Calculated properties

Compound  Space group  System  Theory  Strain normal to the (0001) plane [%]
Cd5S2Se3  R3m  +1% biaxial strain in the (0001) plane  HSE06  -0.825
TiGaB  P-6m2  -1% biaxial strain in the (0001) plane  PBEsol  0.597